First-principles data

| formula | space group | system | method | remark | result |
|---|---|---|---|---|---|
| Hf$_{0.25}$Zr$_{0.75}$O$_2$:Ca (Pca2₁, 3.12% cation-site substitution, 1.56% of O sites vacant for charge balance) | - | fully relaxed, one Zr$_{24}$Hf$_7$CaO$_{63}$ SQS, uniform switching through the tetragonal P4_2/nmc structure | DFT (PBEsol) | not checked against measurements | ΔE$_{sw}$ (switching barrier) 36.9 meV per formula unit; energy of the switched state relative to the initial state, with the dopant sites unchanged 14.5 meV per formula unit; P$_{sp}$ (half the switching charge along c) 49.4 μC/cm² |
| SiO$_2$/Si(001) | - | Si atom (bonded to 3 O at 1.60 to 1.62 Å and 1 Br at 2.20 Å; bonded to the added Br; 3.2 Å into the amorphous SiO2 from the interface) at a Si dangling bond (backed by three O) with added Br (charge 0; 2.9 Å into the amorphous SiO2 from the interface) in a stack | hybrid DFT (HSE06) | one small model of the interface | ground-state Si partial charge from intrinsic atomic orbitals 1.61 e |
| an N dangling bond (backed by two Si and one Ga) near the interface of Si3N4 on the polar faces of Al0.25Ga0.75N | - | 1.5 Å into the amorphous Si3N4 from interface 1, the metal face, (0001), of Al0.25Ga0.75N against Si3N4, total charge 0, reaction: N-H → bare N + H on a nearby anion | hybrid DFT (HSE06) | one path at one site in one model; not checked against measurements | forward barrier height 0.39 eV; activation energy for the reverse reaction, E$_a$,r 0.27 eV; ΔE = E$_{final}$ − E$_{initial}$ 0.11 eV |
| hexagonal La2O3 | P-3m1 | Co on La's site, charge -2, spin 1, about C1 symmetry, nucleus: La with 7 O at 2.36 to 2.80 Å, 4.02 Å from the atom with the most spin, mean of 2 alike | PBEsol on HSE06 geometries | hardly checked against measurements for such a metal; the isotropic part lacks core polarization | ¹³⁹La Fermi contact hyperfine coupling 6.98 MHz; lanthanum-139 axial hyperfine parameter b (with A∥ = a + 2b) 1.11 MHz |
| β-Si$_3$N$_4$(0001) with NH$_2$ and NH coverages of 6.0 and 6.0 nm⁻² | - | band of the antisymmetric N-H stretch of weakly hydrogen-bonded NH2 bonded to Si (2 modes per cell) at the reacting site after the step N-H* + SiPh(OMe)3 → N-SiPh(OMe)2* + MeOH, 1.5 nm² supercell | r2SCAN+rVV10 | such values missed their lab check in r2SCAN+rVV10; the product may have lower forms; rough for a hydrogen-bonded group | anharmonic wavenumber estimated from a Morse potential 3428 cm⁻¹ |
| ZnTe | F-43m | Br on Te's site | DD-RSH-CAM | spin-orbit coupling matters here, and is left out; this method missed its lab check | (+1/−1) level relative to the valence band maximum 2.19 eV; (+1/−1) level's depth below the conduction band minimum 0.61 eV |
| unmodified tungsten (110) | - | ordered monolayer of the phosphonic acid C18H39O3P (R-PO(OH)2 → RPO3H* + ½ H2, R = octadecyl) | rev-vdW-DF2 | not checked against measurements; a small difference, which magnifies errors | grafting energy per additional molecule between grafting densities of 3.54 and 4.04 nm⁻² (negative = favourable) -4.7 eV; grafting energy per additional molecule between grafting densities of 4.04 and 4.72 nm⁻² (negative = favourable) -5.0 eV |
| amorphous GaZnO_x (Ga/Zn = 1/1) | - | Zn atom (bonded to 5 O at 1.95 to 2.27 Å), pristine, quenched model 7 | HSE06 on r2SCAN geometries | such values missed their lab check; a learned potential made the glass | C_Q(⁶⁷Zn) -19.3 MHz |
| Sc-Al compound ScAl | Pm-3m | anti-site disordering, S = 0.00 on a scale from 0 (random) to 1 (ordered), ferromagnetic start, static atoms, directional average, majority and minority spin currents in parallel | LDA + Kubo-Greenwood on PBEsol geometries | not checked against measurements; spin mixing could raise it; the lattice partly rebuilt itself on relaxing; a cell changed shape, which a film might not allow; relaxed without spin | residual resistivity ρ$_0$ 169 μΩ cm |
| wurtzite CdSe (P6₃mc) with an Cl-for-Se substitution of 6.25%, 1.1×10²¹ per cm³ | - | neutral dopants in a periodic supercell, lattice constants fixed at the undoped r2SCAN+rVV10 values, without SOC | HSE06 on r2SCAN geometries | not checked against measurements | E$_F$ − E$_C$ (undoped host with the same number of electrons in jellium) 1.591 eV |
| S on N's site with added H near the interface of SiO2 on the polar faces of GaN | - | 3.9 Å into the GaN from interface 1, the Ga face, (0001), of GaN against SiO2 | DFT (r2SCAN) | one site in one model; not checked against measurements | H binding energy at fixed charge state q = +1 (free-atom reference, positive = bound) -0.27 eV; binding energy (BE) relative to gas-phase atomic H (E$_F$ − E$_{VBM}$ = 0 in GaN, positive means bound) 2.38 eV; H removal energy referenced to the free atom at E$_F$ = (E$_c$ + E$_v$)/2 of GaN (positive if bound) 1.20 eV; binding energy relative to an isolated H atom with the Fermi level at the conduction band minimum of GaN (positive = bound) 0.68 eV |
| initially bare TiN(100), with N replaced by 2 O at 8.4 per nm² | - | recoil ejection of TiO from the surface, TiO kicked as a unit along the outward surface normal, shared ligands included, bound by 3 Ti-O and 1 O-Ti bonds, Ti 0.61 Å below the topmost atom, 0.71 nm² supercell, T = 0 K | r2SCAN molecular dynamics | not checked against measurements; the threshold for a recoil of one of its atoms alone could be quite different | threshold recoil energy 13.5 eV; recoil threshold energy normalised by the frozen-atom removal energy 1.02 |
| fluorinated m-HfO$_2$(-111) at a coverage of 18.3 F atoms nm⁻² | - | O atom (bonded to 2 H, and to Hf of the surface; donating an H bond to F) of intact adsorbed H2O, adsorbed at an areal density of 0.76/nm² | HSE06 ΔSCF on r2SCAN+rVV10 geometries | not checked against measurements; the surface is metastable, as it has a lower form; a bond of the surface opens | O 1s CLS relative to O coordinated to 2 H in an isolated H$_2$O molecule 1.03 eV |
| bond scission of adsorbed SiH$_2$Br$_2$ that gives SiH$_2$Br* and Br* on molybdenum (111) | - | - | harmonic transition-state theory on r2SCAN+rVV10//rev-vdW-DF2 | the same calculation in rev-vdW-DF2 missed its lab check on barriers; it probably has a faster way to split; the saddle is mainly another motion than the bond's breaking; further bonds break past the saddle | log₁₀ of the forward rate constant k$_f$ (s⁻¹) at 200 °C 12.5; log₁₀ of the forward rate constant k$_f$ (s⁻¹) at 300 °C 12.6; log₁₀ of the forward rate constant k$_f$ (s⁻¹) at 400 °C 12.6; log10 of the reverse rate constant in s⁻¹ at 300 °C, per site at unit coverages -15.6; log10 of the reactive uptake coefficient per gas-surface collision at T = 300 °C 0.0 |
| amorphous In-Ga-Zn oxide (In:Ga:Zn = 2:3:1) | - | O atom (bonded to 1 In and 2 Ga at 1.88 to 2.08 Å), defect-free, quenched sample 8 | DFT (r2SCAN) | such values missed their lab check; a learned potential made the glass | oxygen-17 quadrupolar coupling C_Q 3.44 MHz; electric-field-gradient (EFG) asymmetry η 0.51 |
| reaction Ru(C6H6)(chd)* + O* → Ru(C6H6)* + cyclo[CH(O)CH2CH2CHCHCH]* on Ru(10-11) | - | chd: 1,3-cyclohexadiene | harmonic transition-state theory on r2SCAN+rVV10//rev-vdW-DF2 | the same calculation in rev-vdW-DF2 missed its lab check on barriers; the path may rise further; only an estimate, as no saddle converged | log10 k$_{fwd}$ (s⁻¹ per site, unit coverages) at 200 °C -2.0; log10 k$_{fwd}$ (s⁻¹ per site, unit coverages) at 300 °C 0.7; log10 k$_{fwd}$ (s⁻¹ per site, unit coverages) at 400 °C 2.7 |
| cubic O$_3$Y$_2$ | - | diffusion of interstitial W, path: the lowest for long-range travel, charge +2 | DFT (PBEsol) | the supercell may bias an open shell's anisotropy; not checked against measurements | biaxial strain sensitivity of the activation energy for migration, (001) plane, tension positive, signed minimum over orientations -130 meV/%; dE_m/dε for in-plane biaxial strain, (001) plane (ε > 0 in tension, max. over orientations) 29 meV/%; minimum strain derivative of the migration barrier over orientations, uniaxial stress along [110] (tensile strain positive) -117 meV/%; largest (most positive) strain coefficient of the migration energy among orientations, under uniaxial tension along [110] 86 meV/% |
| bixbyite In$_2$O$_3$ | - | substitutional Na on the In site, In site in a shell of 6 O, mean radius 2.18 Å, charge states -1 and -2 with net moments of 1 μB and 0 μB respectively | HISS + one-dimensional multiphonon theory with HSE06 coupling | one charge is never the lowest (negative U); the host also self-traps holes; from an extrapolated curve; near or past the s-wave limit, so it only shows fast capture; such values missed their lab check badly, and real capture can be far faster | hole capture cross-section σ$_p$ at 300 K via direct multiphonon emission, defect charge q = -2 before capture 1.3e-13 cm² |
| the reaction Al(CH3)2Cl* → Al(CH3)2* + Cl* on Al-terminated θ-CuAl2(001) precovered with 6.8 I per nm² | - | 1.46 nm² cell | optB88-vdW//rev-vdW-DF2 | the same calculation in rev-vdW-DF2 missed its lab check on clean surfaces' barriers; the saddle has no imaginary mode on a rigid slab; the surface itself rearranges | activation energy from the adsorbed reactant 0.71 eV |
| reaction IrF6* → IrF5* + F* on Si-terminated IrSi(011) (axes b < a < c) precovered with 3.8 N(CH3)2 per nm² | - | 1.57 nm² surface supercell | rev-vdW-DF2 | this method missed its lab check on clean surfaces' barriers; the layer rearranges into a higher form than its reference, and a lower one may exist; any barrier to entering the layer is left out | transition-state level on the energy profile, with the gas-phase reactant as zero -4.28 eV |
| amorphous In-Ga-Zn-O (In:Ga:Zn = 3:1:1) | - | O atom (bonded to 1 In and 2 Ga; to 2 In and 2 Ga without the defect; 3.63 Å from the defect) at an O vacancy (charge 0; the missing O was bonded to 4 In; nearest metals In at 1.8 Å, In at 1.9 Å, In at 2.3 Å, In at 2.8 Å and Zn at 3.8 Å) | DFT (r2SCAN) | such values missed their lab check; a learned potential made the glass; the structure isn't a minimum in HSE06; includes a lasting rearrangement of the glass; the sign means little, as η is near 1 | oxygen-17 quadrupolar coupling C_Q -3.64 MHz; electric-field-gradient (EFG) asymmetry η 0.98 |
| amorphous InGaO_x (In/Ga = 1/2) | - | O atom (bonded to 3 Ga; 3.95 Å from the defect) at interstitial H (charge -1; as H on metal; nearest metals In at 1.8 Å, Ga at 1.9 Å, Ga at 2.6 Å, In at 2.7 Å and Ga at 3.2 Å) | LAK on r2SCAN geometries | such values missed their lab check; a learned potential made the glass; usually not the lowest form at this charge | oxygen-17 quadrupolar coupling C_Q 5.79 MHz |
| Cu(111) (clean surface) | - | N atom (bonded to 2 C and As; one of 2 alike) of intact adsorbed As(NMe2)3, adsorbed at an areal density of 1.14/nm² | RPBE ΔSCF on r2SCAN+rVV10 geometries | its lab check passed, but had no case like this; the hole is probably overscreened in this small cell | E$_B$(N 1s) (E$_F$ = 0, calibrated to one experimental line) 398.90 eV |
| Ru-Al compound Ru$_2$Al$_3$ | I4/mmm | freestanding 1.31-nm-thick (110)-oriented thin film, 6-atomic-layer film with current flowing along [1-10] at 300 K | DFT (r2SCAN) | not checked against measurements | conductance per unit width in the ballistic limit (Fermi energy shifted by -0.2 eV) 8.89 G₀/nm; conductance per unit width in the ballistic limit (Fermi energy shifted by -0.1 eV) 8.58 G₀/nm; conductance per unit width in the ballistic limit (Fermi energy shifted by +0.1 eV) 7.05 G₀/nm; conductance per unit width in the ballistic limit (Fermi energy shifted by +0.2 eV) 5.62 G₀/nm |